## S on As's site with added H near the interface of Al2O3 on As-terminated In0.5Ga0.5As(001), 4.0 Å into the In0.5Ga0.5As from interface 1, the upper As-terminated (001) face of In0.5Ga0.5As against Al2O3
hybrid DFT (HSE06) results
remark: one site in one model; shallow levels aren't counted; its depth differs with its charge
most stable defect charge state with the Fermi energy at the valence-band maximum of In0.5Ga0.5As: 2 e
equilibrium charge state with EF at the conduction band edge of In0.5Ga0.5As: 0.00 e